Simulation summary

Crystal & Space group & Functional & Frequency of the strongest IR mode [cm⁻¹] & Maximum IR mode intensity [km/mol] & Total infrared intensity [km/mol] & Maximum polar-mode LO frequency ω$_{LO}$ [cm⁻¹] \\
\hline
orthorhombic Ag(O$_{2}$)F & Cmcm & r2SCAN+rVV10 and HSE06 & 156 & 91.8 & 327 & 1418 \\
LaInGeS4 & P21 & r2SCAN+rVV10 and r2SCAN & 224 & 381 & 2596 & 417 \\
orthorhombic Mg$_{2}$GaSbN$_{4}$ & Pmn2$_{1}$ & DFT (r2SCAN) & 515 & 1250 & 6770 & 762 \\
Cs2PaF7 & C2/c & DFT (r2SCAN) & 410 & 698 & 2689 & 539 \\
Cd5TeSe4 & P3m1 & r2SCAN+rVV10 and r2SCAN & 165 & 599 & 1486 & 202 \\
Mg4CdSe5 & P3m1 & r2SCAN+rVV10 and r2SCAN & 275 & 885 & 2611 & 338 \\
monoclinic Sr$_{2}$GeSe$_{2}$S$_{2}$ & P2$_{1}$/m & r2SCAN+rVV10 and r2SCAN & 296 & 276 & 1658 & 416 \\
laihunite (Fe$_{3}$Si$_{2}$O$_{8}$) & - & r2SCAN+U and HSE06 & 925 & 2117 & 11213 & 1048 \\
monoclinic NiSO$_{4}$·H$_{2}$O & C2/c & r2SCAN+U and HSE06 & 3237 & 2813 & 8265 & 3329 \\
Lu2CCl2 & R-3m & r2SCAN+rVV10 and r2SCAN & 357 & 4401 & 5741 & 590 \\
monoclinic YHfF$_{7}$ & P2$_{1}$ & DFT (r2SCAN) & 477 & 618 & 3187 & 648 \\
trigonal Cd$_{5}$Se$_{4}$S & P3m1 & r2SCAN+rVV10 and r2SCAN & 172 & 608 & 1824 & 290 \\